First-principles data

| Formula | Space group | Functional | Enthalpy of formation [eV atom⁻¹] |
|---|---|---|---|
| MgHg2ZnSe4 | #82 | r2SCAN+rVV10 | -0.67 |
| Zr24OsW7N48 | #8 | r2SCAN | -1.37 |
| SrYScHf2N5 | #160 | r2SCAN | -1.84 |
| MoO(AsO4) | #9 | r2SCAN+U | -1.66 |
| Cs4NiAs2 | #166 | r2SCAN | -0.44 |
| BaSb2Te4 | #62 | r2SCAN+rVV10 | -0.69 |
| CuBeGa2Si3BN8 | Pc | HSE06 | -0.82 |
| ZrCuAs2 | P4/nmm | r2SCAN | -0.68 |
| SrPb2NdGaTi3O12 | #1 | r2SCAN | -2.85 |
| InSbO4 (indium antimonate) | #14 | r2SCAN | -1.72 |
| TmIr4B4 | #86 | r2SCAN | -0.61 |
| CsHf12In3Bi3 | #166 | r2SCAN+rVV10 | -0.25 |